Computed values

Within HSE06 hybrid DFT, Ta substituting for Mo in wolframite-type NiMoO4 (space group P2/c) (1 in 4) is found to have a computed HOMO-LUMO energy gap ΔE_HL of 0.509 eV and a maximum spin magnetic moment on a single atom of 1.703 μB.
Within GGA-PBEsol, the CGe₂La₂Mn₂ (010) surface (space group C2/m, No. 12) (4.1 Å film) is found to have a mean nearest-neighbour distance of 2.171 Å, a separation of the film's two opposite outermost atomic planes of 2.132 Å and a minimum nearest-neighbour distance of 1.811 Å.
A neutral Re vacancy in ReSSe (space group I-4m2) (24-atom cell) was studied in HSE06 hybrid DFT, where its computed HOMO-LUMO energy gap ΔE_HL equals 0.000 eV.
Within GGA-PBEsol, a neutral P-on-C antisite defect in C₂InPTa₄ (space group P6̄m2, No. 187) (32-atom cell) is found to have a D(E) averaged from about 0.4 eV below to about 0.4 eV above E_F of 0.375 states/eV per atom.
A neutral In-on-Co antisite defect in CoCuIn₂ (space group P6/mmm, No. 191) (36-atom cell, from the pure elements) was studied in GGA-PBEsol, where its defect formation energy equals 0.5 eV.
Ag₃PSe₄ (space group I4̄2m, No. 121) was studied in HSE06 hybrid DFT, where its average volume per atom equals 25 Å^3/atom.
Within r2SCAN+rVV10, CaIn₂Ni₂ (space group P1̄, No. 2) is found to have a computed band gap of 0.0 eV.
Within DFT-LDA, a neutral Al vacancy (site 1 of 2) in Al₃As₇Ga₄ (space group C2, No. 5) (28-atom cell, from the pure elements) (remark: doubtful: it includes the strain energy of another functional's geometry) is found to have a defect formation energy of 4.0 eV.
Within SCAN+rVV10, the Cl₆KV (110) surface (space group F4̄3m, No. 216) (17.0 Å film) is found to have an ionization energy of 7.6 eV.
the BrClHTl (010) surface (space group Cm, No. 8) (12.5 Å film) was studied in HSE06 hybrid DFT, where its ionization energy equals 6.6 eV.
Al replacing Sn (next to 6 Se) in Ge₃SSe₄Sn₂ (space group Cm, No. 8) (1 in 6) was studied in BEEF-vdW (remark: doubtful: it includes the strain energy of another functional's geometry), where its ΔE_sub equals 0.4 eV.
Within r2SCAN meta-GGA, Be₂MgN₂ (space group P3̄m1, No. 164) is found to have a heat of formation of -1.2 eV per atom.
Within r2SCAN meta-GGA, a neutral Nb-on-Mn antisite (next to 3 Co, 3 Mn and 6 Nb) in Nb3Mn5Co3Al (space group P3m1) (36-atom cell) (remark: doubtful) is found to have a D(E) averaged from about 0.4 eV below to about 0.4 eV above E_F of 0.896 states/eV per atom, an electron spin polarization in an energy window around E_F of -4.25 %, a net μ_spin per cell of 17.32 μB and a maximum spin magnetic moment on a single atom of 2.378 μB.
Within r2SCAN+SOC, a neutral Ir-on-Ga antisite in Hf5IrGa2 (space group Fmmm) (32-atom cell) is found to have a D(E) averaged from about 0.4 eV below to about 0.4 eV above E_F of 0.915 states/eV per atom.
ordered InSe₀.₆₂₅S₀.₃₇₅ (space group Cm, No. 8) was studied in MACE-MPA-0+D3(BJ) (machine-learned potential), where its Voigt–Reuss–Hill shear modulus equals 16.73 GPa, its Young's modulus (Voigt–Reuss–Hill average) equals 42.71 GPa, its largest normal-mode wavenumber at the simulation cell's Brillouin-zone center equals 285.4 cm⁻¹, its alloy formation enthalpy from the R3̄m parent compounds InS and InSe equals 5.998 meV per atom and its Poisson's ratio from the Hill-averaged bulk and shear moduli equals 0.277.
Within TM, Cd replacing In (site 2 of 4) in AlGaIn₄Sb₆ (space group C2, No. 5) (1 in 12) is found to have a D(E) averaged from about 0.4 eV below to about 0.4 eV above E_F of 0.398 states/eV per atom.
Within r2SCAN+D3(BJ), Hf3PtS8 (space group P2/m) is found to have a cell length a of 8.335 Å, a b lattice parameter of 3.607 Å, a unit-cell edge length c of 8.628 Å, a ρ of 6.323 g cm⁻³, a mean nearest-neighbour distance of 2.486 Å and a β (conventional cell) of 92.10 deg.
MgCd2Sn3O6 (space group P1) was studied in r2SCAN+D3(BJ), where its cell length a equals 5.460 Å, its b lattice parameter equals 5.476 Å and its unit-cell edge length c equals 7.746 Å.
the BiO₄Sc (001) surface (space group P2/c, No. 13) (10.6 Å film) was studied in GGA-PBEsol, where its surface formation energy equals 1.3 J/m².
the trirutile nickel tantalate (001) surface (9.0 Å film) was studied in HSEsol, where its electron affinity (EA) equals 4.5 eV.
Within GGA-PBEsol, Na replacing Zr in IrPt₂Zr (space group P4/mmm, No. 123) (1 in 8) is found to have a ΔE_sub of 4.1 eV.
the RaS₃Sr₂ (101̄0) surface (space group P3̄m1, No. 164) (11.3 Å film) was studied in GGA-PBEsol, where its computed band gap equals 0.8 eV.
S substituting for O (site 1 of 2) in MgBi2O6 (space group P42/mnm) (1 in 24) was studied in SevenNet-l3i5 (machine-learned potential), where its ΔE_sub equals 2.3 eV.
Within DFT-LDA, the (101) surface of AgPbSeF (space group P4/nmm) (11.2 Å film) is found to have an electron affinity (EA) of 4.4 eV.
Within GGA-PBEsol, a neutral Pd-on-Lu antisite defect in AsLuPd (space group P31m, No. 157) (27-atom cell) is found to have a computed HOMO-LUMO energy gap ΔE_HL of 0.000 eV.
Within GGA-PBEsol, Pd replacing Al in nickel(II) aluminate (space group I4₁/amd, No. 141) (1 in 8) is found to have a cell length a of 5.748 Å, a unit-cell edge length c of 8.107 Å, a mean dopant–neighbour distance over the 6 closest atoms of 2.059 Å and an atomic volume change ΔΩ/Ω_0 of 1.915 %.
A neutral Mg vacancy in Mg₄NiRh (space group I422, No. 97) (24-atom cell, from the pure elements) was studied in HSE06 hybrid DFT (remark: doubtful: it includes the strain energy of another functional's geometry), where its defect formation energy equals 2.1 eV.
A neutral H interstitial defect in C₃OZr₄ (space group Cmmm, No. 65) (32-atom cell) was studied in HSE06 hybrid DFT, where its D(E) averaged from about 0.4 eV below to about 0.4 eV above E_F equals 0.201 states/eV per atom.
Within PET-MAD-S 1.6 (machine-learned potential), Cd replacing Au (6-fold site) in AuOScSe (space group P2₁, No. 4) (1 in 8) is found to have a ΔE_sub of -0.7 eV.
the BeCN₂ (110) surface (space group I4̄2d, No. 122) (13.6 Å film) was studied in BEEF-vdW (remark: doubtful: it includes the strain energy of another functional's geometry), where its surface formation energy equals 0.3 J/m².
Zr6AlAs2 (space group P-62m) was studied in GGA-PBEsol, where its D(E) averaged from about 0.4 eV below to about 0.4 eV above E_F equals 0.574 states/eV per atom, its Voigt–Reuss–Hill shear modulus equals 66.84 GPa, its Young's modulus (Voigt–Reuss–Hill average) equals 170.6 GPa, its elastic stiffness constant C11 equals 220.5 GPa, its elastic stiffness constant C12 equals 92.71 GPa and its elastic stiffness constant C13 equals 86.29 GPa.
The (110) surface of Ti5Mn4Cu (space group P4/mmm) (6.3 Å film) was studied in r2SCAN meta-GGA (remark: doubtful), where its surface formation energy equals 1.9 J/m².